Formula	Symmetry	Case	Theory	Work function [eV]
BaLaPd4Ge2Si2	P4/mmm	(001) facet	r2SCAN meta-GGA	1.55
Fe3Co5	Cmmm	(111) facet	r2SCAN meta-GGA	4.37
Ti2ZnN	Cmcm	(150) surface	r2SCAN meta-GGA	3.72
VCrB8	Pmmm	(101) surface, no spin	r2SCAN meta-GGA	4.99
Y2Ge5	Pmmn	(111) facet	r2SCAN meta-GGA	3.95
Zn8Ti12N9	P-1	(001) facet	r2SCAN meta-GGA	4.17
Ta2BS2	R-3m	(0001) facet	r2SCAN+rVV10	5.75
Hf8In4N5	P-3m1	(0001) surface	r2SCAN meta-GGA	4.05
NiIrGe2	P21/m	(011) surface, no spin	r2SCAN+rVV10	4.71
Pd2AuIn	I4/mmm	(213) facet	r2SCAN meta-GGA	4.62
Zn3As2S2	I41/amd	(101) facet	r2SCAN+rVV10	4.92
Ir2In2Sn	Pcca	(102) facet	r2SCAN meta-GGA	4.21